[r²SCAN+D3(BJ)] Pt3TaTeSe7 in Pm, sheet, 1 layer: cleavage energy = 0.4 J/m2
[HSE06+D3] I2 Se2 Zr1 in C2/m, monoclinic, isolated sheet, 2 monolayers: cleavage energy = 0.2 J/m2
[r²SCAN+D3(BJ)] In1 Se3 Sn1 in P3̄1m, trigonal, isolated sheet, 2 monolayers: cleavage energy = 0.3 J/m2
[rVV10] CaS2C2O6F6 in R-3, sheet, 2 layers: cleavage energy = 0.1 J/m2